{"formula": "Ga3TeSeS", "case": "sheet", "xc": "DFT-HSE06", "calculated widest DOS gap near the Fermi level EF [eV]": 2.364, "calculated energy separation between the highest filled and lowest empty states [eV]": 2.364}
{"formula": "V4AgTe8", "sg": "I-4m2, tetragonal", "xc": "AM05", "density of states within about 0.4 eV of the Fermi energy [states/eV per atom]": 0.596, "spin polarisation in the vicinity of the Fermi level [%]": 15.52, "largest local spin magnetic moment μ_spin [μ_B]": 1.542}
{"formula": "In8Al(100) slab", "sg": "I4/mmm, tetragonal", "case": "slab thickness = 15.2 Å", "xc": "DFT-HSE06", "calculated electronic band gap [eV]": 0.00}
{"formula": "In8P3Sb5", "sg": "P4mm, tetragonal", "xc": "DFT-r2SCAN", "density of states within about 0.4 eV of the Fermi energy [states/eV per atom]": 0.369}